Calculated properties

r²SCAN run on Mg₃Ir₃Si₈ [F4̄3m, #216] finished: number of interstitial electrons per formula unit = 0.27
r2SCAN + spin-orbit coupling run on CrSnGeO6 [P42nm] finished: Cr orbital moment for magnetization along the c axis = -0.027 μB, orbital magnetic moment of chromium with spins along the a axis = -0.032 μB
HSE06 run on Cu2CdSiSe2S2 [C2] finished: theoretical VBM–CBM gap = 1.87 eV
r2SCAN+rVV10 run on UBr2F [R3m] finished: magnetization M = 0.75 Bohr magnetons per atom
r2SCAN+rVV10 run on C₁₆H₁₄N₄NiO₆S₄ [P1̄, #2] finished: hole band mass in a direction inclined at 7° to [100] = 11 m₀, hole effective mass m_h* at 16° from [010] = 21 m₀
r²SCAN run on La₂CuSbS₆ [P2₁/c, #14] finished: elastic stiffness constant C46 = 5.3 GPa
r²SCAN run on V6IrGa [Pm-3], 193Ir Mössbauer spectrum finished: Ir Mössbauer shift δ (w.r.t. Ir metal) = 2.48 mm/s, quadrupole splitting ΔE_Q of Ir = 0.00 mm/s
r2SCAN+rVV10 run on C₆H₁₁N₃O₃ [P2₁, #4] finished: elastic shear modulus = 6.7 GPa, elastic modulus (E) = 17.6 GPa, ν = 0.32, crystal density = 1.41 g/cm3, B = 15.3 GPa, universal anisotropy index A^U = 1.1
r²SCAN run on Sc4AgIn [C2/m] finished: d_NN(Sc–Ag) = 2.92 Å, d_NN(Sc–In) = 3.05 Å
r²SCAN run on CuInTi₄Se₈ [R3m, #160] finished: rate of change of the band gap with pressure = -5.7 meV/GPa, theoretical change in band gap per unit volumetric strain = 0.42 eV, theoretical direct band gap deformation potential ∂E_g,dir/∂ln V = 0.20 eV, logarithmic derivative of the magnetic moment with respect to volume = 0.58, B = 74.4 GPa
r²SCAN run on Ca3AlN3 [P63/m] finished: n-type DOS effective mass = 0.27 m₀, 300 K effective density of conduction-band states N_C = 3.6e+18 per cm³, energy separation to the next conduction band = 1.38 eV, effective mass of a hole (m*_h) = 2.2 m₀, m_h* (DOS) = 3.6 m₀, N_v at 300 K = 1.7e+20 per cm³
r²SCAN run on Y₃Mg₃IrCuAl [P6̄, #174] finished: Re ε_r at 633 nm wavelength = -7.6, Im(ε) at 633 nm = 20
r²SCAN run on SrAu2ZnSi [I-4m2] finished: elastic shear modulus = 21.5 GPa, elastic modulus (E) = 59.2 GPa, ν = 0.38, crystal density = 9.15 g/cm3, B = 81.9 GPa, universal anisotropy index A^U = 3.2
r²SCAN run on Li₃Mn₂TaS₆ [C2/m, #12] finished: absolute value of the nuclear quadrupole coupling constant of tantalum = 125 MHz, Ta NQR frequency ν_NQR (highest line) = 25.4 MHz
r²SCAN run on Pb₂OsO₅ [Immm, #71] finished: d_NN(Os–O) = 1.91 Å, d_NN(Pb–O) = 2.40 Å
r²SCAN run on La₅TaN₆ [C2/m, #12] finished: absorption cross section per unit volume of a small sphere in water from 400 to 700 nm = 9.4 μm²/μm³, absorption cross section per unit volume of a small sphere in water from 700 to 1350 nm = 18 μm²/μm³